DFT results

| Crystal | Case | Method | Remark | Result |
|---|---|---|---|---|
| bare Al(111) | reaction Et* → CH2=CH2* + H* (ligand's decomposition on a metal; following C2H6 → Et* + H), 1.10 nm² cell | r2SCAN+rVV10 | - | activation barrier 1.53 eV; reverse barrier 0.27 eV |
| hydroxylated m-HfO2(-111) slab carrying 2.3 terminal OH and 2.3 bridging OH groups per square nanometre | reaction O-AlEt2* + H2O → O-AlEt(OH)* + C2H6 (co-reactant's ligand exchange; following O-H* + AlEt3 → O-AlEt2* + C2H6; the grafted Al is bonded to one O and one OH of the surface), 1.31 nm² supercell | rev-vdW-DF2//r2SCAN+rVV10 | r2SCAN+rVV10 missed its lab check on barriers; a higher saddle may lie on the way; the barrier may be largely the molecule's release from another site | activation barrier (from the adsorbed state) 1.00 eV; transition-state energy (relative to the separated reactants) -0.29 eV; reverse barrier (from the adsorbed products) 2.15 eV |